Calculated properties

We ran r2SCAN+rVV10 on a freestanding HfO<sub>2</sub> membrane with (111) faces and 2 cation layers, derived from the monoclinic P21/c polymorph (49 Å² surface cell, 4 × (one O swapped for 2 F) on each of the top and bottom faces) (remark: not checked against measurements; it may have no barrier to the lower form; only metastable; the k-mesh can miss a band edge) and found that its electron affinity from the bulk CBM, averaged over both surfaces is 5.59 eV.

We ran one-shot HSE06 on r2SCAN+rVV10 orbitals and geometries on an unsupported 8-cation-layer (101) slab cleaved from ferroelectric o-ZrO<sub>2</sub> (Pca21) (polar axis c, in-plane lattice relaxed, with areas as cut, with 1 × (OH⁻ added on the positive face and H⁺ added on the negative face) per 37 Å² cell) (remark: not checked against measurements; sensitive to the arrangement of H; the k-mesh can miss a band edge) and found that its EA (bulk band edge, positive polar face) is 1.33 eV and its electron affinity from the bulk CBM at the negative polar surface is 1.42 eV.

We ran HSE06 on r2SCAN+rVV10 geometries on a freestanding Hf<sub>0.5</sub>Zr<sub>0.5</sub>O<sub>2</sub> membrane with (111) faces and 3 cation layers, derived from the monoclinic P21/c polymorph (Hf/Zr alternating plane by plane, after adsorption of 4 H<sub>2</sub>O per side per 49 Å² cell) (remark: not checked against measurements; sensitive to the arrangement of H; the k-mesh can miss a band edge) and found that its electron affinity χ referenced to the bulk CBM on the side with the higher vacuum level is 1.75 eV and its bulk-based EA of the surface with the lower E<sub>vac</sub> is 1.64 eV.

When an unsupported (101) slab of rutile TiO<sub>2</sub> (space group P42/mnm) containing 6 cation layers (+2% in-plane biaxial strain, unpassivated) is calculated with one-shot HSE06 on r2SCAN+rVV10 orbitals and geometries (remark: not checked against measurements; one-shot gaps come out too wide in this compound; the k-mesh can miss a band edge), the electron affinity from the bulk CBM, averaged over both surfaces is 3.67 eV.